Calculated properties

Compound; System; Theory; Remark; Result
slab model of the orthorhombic Pca21 HfO2 (010) surface (free-standing, 6 cation layers); polar axis c, at -1.5% biaxial strain, bare; r2SCAN+rVV10; not checked against measurements; "average cation Bader charge in cation layer 1 from the surface (averaged over both surfaces) 2.59 e; average cation Bader charge in cation layer 2 from the surface (averaged over both surfaces) 2.64 e; average cation Bader charge in cation layer 3 from the surface (averaged over both surfaces) 2.66 e"
freestanding ZrO2 membrane with (100) faces and 6 cation layers, derived from the antipolar orthorhombic Pbca polymorph; indexed on a 10.1 × 5.3 × 5.1 Å cell, at +1.5% biaxial strain, bare; r2SCAN+rVV10; not checked against measurements; "average cation Bader charge in cation layer 1 from the surface (averaged over both surfaces) 2.58 e; average cation Bader charge in cation layer 2 from the surface (averaged over both surfaces) 2.67 e; average cation Bader charge in cation layer 3 from the surface (averaged over both surfaces) 2.68 e"
freestanding Hf0.5Zr0.5O2 membrane with (210) faces and 5 cation layers, derived from the antipolar orthorhombic Pbca polymorph; indexed on a 10.0 × 5.2 × 5.1 Å cell, Hf and Zr in alternate planes, bare; r2SCAN+rVV10; not checked against measurements; "mean Bader charge of the cations in cation layer 1 from the higher-vacuum-level face 2.58 e; mean Bader charge of the cations in cation layer 2 from the higher-vacuum-level face 2.66 e; mean Bader charge of the cations in cation layer 3 from the higher-vacuum-level face 2.67 e; mean Bader charge of the cations in cation layer 4 from the higher-vacuum-level face 2.65 e; mean Bader charge of the cations in cation layer 5 from the higher-vacuum-level face 2.58 e"
(100)-cut slab of θ-Al2O3 (C2/m) with 6 cationic layers and vacuum on both sides; indexed on a 11.8 × 2.9 × 5.6 Å cell, 2×1 cell, with 1 NH3 taken up on each face per 33 Å² cell; r2SCAN+rVV10; not checked against measurements; "average cation Bader charge in cation layer 1 from the surface (averaged over both surfaces) 2.50 e; average cation Bader charge in cation layer 2 from the surface (averaged over both surfaces) 2.51 e; average cation Bader charge in cation layer 3 from the surface (averaged over both surfaces) 2.51 e"
unsupported (-201) thin film of β-phase (C2/m) Ga2O3 with a thickness of 6 cation layers; indexed on a 12.2 × 3.0 × 5.8 Å cell, 2×1 cell, with 6 H2O taken up on each face per 45 Å² cell; r2SCAN+rVV10; not checked against measurements; "average cation Bader charge in cation layer 1 from the surface (averaged over both surfaces) 1.95 e; average cation Bader charge in cation layer 2 from the surface (averaged over both surfaces) 1.96 e; average cation Bader charge in cation layer 3 from the surface (averaged over both surfaces) 1.95 e"
6-cation-layer free-standing (10-10) slab of hexagonal wurtzite GaN (P63mc); 2×1 cell, with 2 HF taken up on each face per 33 Å² cell; r2SCAN+rVV10; not checked against measurements; "average cation Bader charge in cation layer 1 from the surface (averaged over both surfaces) 1.70 e; average cation Bader charge in cation layer 2 from the surface (averaged over both surfaces) 1.62 e; average cation Bader charge in cation layer 3 from the surface (averaged over both surfaces) 1.62 e"